Compound  Space group  System  Method  Remark  Result
tetragonal Mg-Pt-Al compound MgPt2Al (110)  P4/mmm  d_slab = 8.2 Å  HSE06 hybrid DFT  doubtful: it includes the strain energy of another functional's geometry  specific surface energy 1.56 J m-2
hexagonal TaWCN (11-20)  P-6m2  d_slab = 7.3 Å  MGGAC  -  computed E_gap 0.00 eV